Calculated properties

| Formula | Case | Theory | Remark | Result |
|---|---|---|---|---|
| amorphous SiO₂ with a surface F density of 4.1 nm⁻² | reaction F* + MoOCl4 → MoOFCl4* (bound by one of its O in the place of that F), A = 1.45 nm² per cell | r²SCAN+rVV10 | one patch of a glass that a learned potential made; the slab has a lower form | length of the new Mo-F bond in the product 1.87 Å; length of the new O-Si bond in the product 1.62 Å |
| clean p(2×2)-reconstructed Si₀.₅Ge₀.₅(100) surface with asymmetric dimers | reaction Si3H8 → SiH2(SiH3)* + SiH3*, A = 1.22 nm² per cell | HSE06-D3(BJ)//r²SCAN+rVV10 | r2SCAN+rVV10 missed its lab check on barriers; a higher saddle may lie on the way; a lower path may exist; an unconfirmed saddle; one random arrangement of the alloy | activation barrier (from the adsorbed state) 0.31 eV; transition-state energy (relative to the separated reactants) -0.71 eV |
| Cu(111) (clean surface) | reaction AlH3(NMe3) → AlH3* + NMe3* (AlH3(NMe3) = trihydrido(trimethylamine)aluminium) at a full inhibitor layer of butanethiol (bound by BuSH → C4H9S* + ½ H2; 6.1 per nm²), less one molecule per cell,, A = 1.48 nm² per cell | optB88-vdW//r²SCAN+rVV10 | not checked against measurements; a higher saddle may lie on the way; the top may be a constrained point on the way into the layer | transition-state energy (relative to the separated reactants) -0.30 eV; shift of the transition-state energy by the inhibitor (inhibited less uninhibited surface, each at its best site) 0.44 eV |
| hydroxylated hexagonal La2O3(0001), with 10.0 OH per nm² | reaction Ru(tmm)(CO)3 → RuC7H6O3* (in which the surface's O-H bond parts; Ru(tmm)(CO)3 = tricarbonyl(trimethylenemethane)ruthenium) at a full inhibitor layer of aniline (bound by aniline + OH* → C6H6N* + H2O; 3.3 per nm²), 1.20 nm² cell, gas at 10 Pa | transition-state theory on rev-vdW-DF2//r²SCAN+rVV10 | not checked against measurements; includes a rearrangement of the surface; other bonds change too; the inhibitors move aside, over an unknown barrier; the slab has a lower form; the surface has many forms, and lower ones may exist; with estimated vibrations | log10 of the net rate per site in s⁻¹, ignoring competing reactions (150 °C) -17.1; log10 of the net rate per site in s⁻¹, ignoring competing reactions (250 °C) -14.1; log10 of the net rate per site in s⁻¹, ignoring competing reactions (350 °C) -12.4 |
| clean TiN(100) surface | reaction MoO2(acac)2 → C10H13MoO6* + H* (by C-H scission, on the surface's metal atoms; MoO2(acac)2 = bis(acetylacetonato)dioxomolybdenum) at a full inhibitor layer of aniline (bound by aniline → C6H6N* + ½ H2; 4.5 per nm²), A = 1.78 nm² per cell | r²SCAN+rVV10 | not checked against measurements; from a constrained structure, not a true saddle; its electronic state is in doubt | transition-state energy (relative to the separated reactants) 2.94 eV; activation barrier (from the adsorbed state) 3.63 eV; shift of the transition-state energy by the inhibitor (inhibited less uninhibited surface, each at its best site) 7.27 eV |
| Ru(101̄0) (clean surface) | MoCl5 adsorbed on a full inhibitor layer of aniline (bound by aniline → C6H6N* + ½ H2; 3.3 per nm²), A = 0.92 nm² per cell | transition-state theory on optB88-vdW//r²SCAN+rVV10 | not checked against measurements; each molecule is taken to wait as the bound ion; its electronic state is in doubt; r2SCAN+rVV10's magnetism here may be an artefact; the adsorbed precursor is ionized, so this holds only at about one per cell; with estimated vibrations | Arrhenius activation energy of molecular desorption (400 °C) 1.70 eV; log10 of the rate constant of molecular desorption in s⁻¹ (250 °C) 0.4; log10 of the rate constant of molecular desorption in s⁻¹ (400 °C) 4.1; log10 of the rate constant of molecular desorption in s⁻¹ (550 °C) 6.4 |
| amorphous MoO3 with 4.1 OH per nm² (a model of molybdenum's native oxide) | reaction [C4H12NSi]* + Ru(tmm)(CO)3 → [C4H12NSi]Ru(tmm)(CO)2* + CO (Ru(tmm)(CO)3 = tricarbonyl(trimethylenemethane)ruthenium) at a full inhibitor layer of bis(dimethylamino)dimethylsilane (bound by SiMe2(NMe2)2 + H* → SiC4H12N* + C2H7N; 2.0 per nm²), less one molecule per cell,, 1.46 nm² cell, gas at 10 Pa | transition-state theory on optB88-vdW//r²SCAN+rVV10 | not checked against measurements; from a constrained structure, not a true saddle; its electronic state is in doubt; one patch of a glass that a learned potential made; with estimated vibrations | log10 of the rate constant of the reaction from the adsorbed state in s⁻¹ (250 °C) -5.0 |
| W(110) (clean surface) | dichlorobis(cyclopentadienyl)hafnium adsorbed on a full inhibitor layer of butanethiol (bound by BuSH → C4H9S* + ½ H2; 6.1 per nm²), less one molecule per cell,, A = 1.48 nm² per cell | transition-state theory on rev-vdW-DF2//r²SCAN+rVV10 | not checked against measurements; the reference layer relaxed to a lower form; with estimated vibrations | log10 of the rate constant of molecular desorption in s⁻¹ (150 °C) 12.3 |